First-principles data

Compound & Case & Method & Remark & Result \\
\hline
Nb in place of one Pt atom 2.3 Å below the Pt(111) surface & - & r²SCAN+rVV10 on rescaled rev-vdW-DF2 geometries & the same calculation in rev-vdW-DF2 missed its lab check on pure metals & substitution energy of Nb for Pt relative to bulk Nb and bulk Pt -3.95 eV; segregation energy E_seg with respect to the same type of site at a depth of 4.6 Å (negative if this site is favoured) -0.32 eV \\
single Sc-for-Co substitution 0.9 Å under the mixed Co–Si termination of CoSi(100) & Sc does not stay on-site when relaxed & rev-vdW-DF2 & this method missed its lab check on pure metals; the clean slab may be magnetic & substitution energy of Sc for Co relative to solid Sc and ferromagnetic bulk Co -0.41 eV \\
Si/Ti-terminated (131) surface of C54-structured TiSi2 containing one Mg-on-Si point defect at a depth of 4.6 Å & axis convention a < b < c & r²SCAN+rVV10 on rescaled rev-vdW-DF2 geometries & the same calculation in rev-vdW-DF2 missed its lab check on pure metals & substitution energy of Mg for Si relative to bulk Mg and bulk Si 1.60 eV \\
Zr on Mo's site in amorphous Mo2C & mean over sites & r2SCAN & not checked against measurements; a learned potential made the glass & site-substitution energy against elemental bulk Zr and Mo -0.48 eV \\
Sc in place of one Al atom in the top plane of the Al/Ir-terminated IrAl(110) surface & - & BEEF-vdW on rescaled rev-vdW-DF2 geometries & the same calculation in rev-vdW-DF2 missed its lab check on pure metals & substitution energy of Sc for Al relative to bulk Sc and bulk Al -0.54 eV; segregation energy E_seg with respect to the same type of site at a depth of 4.4 Å (negative if this site is favoured) -0.50 eV \\
Hf-for-Ti substitution in amorphous Ti35Al15N50 & average over sites & PBEsol on r²SCAN geometries & not checked against measurements; a learned potential made the glass & site-substitution energy against elemental bulk Hf and Ti -0.01 eV \\